DFT results

Calculations on a Ga atom (bonded to 5 O; 2.68 Å from the defect) at interstitial H (charge -1; as a hydroxyl; nearest metals Ga at 2.5 Å, Zn at 2.6 Å, Ga at 2.7 Å, Zn at 2.8 Å and Ga at 3.0 Å) in amorphous Ga-Zn oxide (Ga:Zn = 5:1) with LAK on r2SCAN geometries (remark: such values missed their lab check; a learned potential made the glass; metals trap two of the electrons) yield a quadrupole coupling C_Q of ⁷¹Ga of -18.7 MHz.
With LAK on r2SCAN geometries, we obtain for a Ga atom (bonded to 5 O and 1 H; to 5 O without the defect; 2.05 Å from the defect) at interstitial H (charge -1; as H on metal; nearest metals Ga at 1.6 Å, Ga at 2.0 Å, Ga at 3.1 Å, Ga at 3.6 Å and Ga at 3.6 Å) in am-Ga2O3 (remark: such values missed their lab check; a learned potential made the glass; usually not the lowest form at this charge) a quadrupole coupling C_Q of ⁷¹Ga of -12.6 MHz.